Simulation summary

## diaboleite (H₄Pb₂CuO₄Cl₂), Se at the Cl position (1-fold site), 1 out of 4
r2SCAN results
energy of substitution: 2.50 eV